Simulation summary

transition-state theory on r2SCAN+rVV10 run on clean Si(001)-(2×1), reaction C2H4(g) → C2H4* (addition to dangling bonds; one C atom bonds to each site) at the two atoms of one dimer (bare Ge and bare Ge), surface supercell of 2.36 nm² (remark: this method missed its lab check on barriers) finished: common logarithm of the rate constant in s⁻¹ for the adsorbed reactant to cross the barrier at 1000 °C = 11.1
ωB97M(2)//PBE0-D3(BJ) run on gas-phase reaction Co(EtCp)2 → Co(cyclo[C(CH2)CHCHCHCH])(EtCp) + CH3 (remark: not checked against measurements; far from the other functionals; a ground state's spin is unsure) finished: reaction enthalpy Δ_rH at T = 298 K = 178.5 kJ/mol
r2SCAN+rVV10 run on Ge(111), with one H on each top Ge atom, reaction Ge-H* + HfCl4 → Ge-HfCl3* + HCl (ligand exchange on a hydrogen-ended surface), surface supercell of 1.25 nm² (remark: not checked against measurements) finished: transition-state energy relative to the adsorbed state = 1.76 eV, energy of the transition state above the separated reactants = 1.34 eV, reverse barrier from the adsorbed products = 0.36 eV, energetic span of the reaction path, desorption included (largest rise from any state to a later one) = 1.76 eV
B3LYP-D4/C-PCM run on second transition state in the aqueous cleavage of the Si-Ge bond of Si(OSiH3)2(GeH3)-GeH3 (a cluster model of SiGe under its native oxide) by OH⁻, 3 further explicit waters, etchant at 1 mol/L, associative path; at this point: Si-Ge breaks finished: Si-Ge bond distance (bond to the leaving group) = 2.817 angstrom, imaginary frequency magnitude = 64 cm-1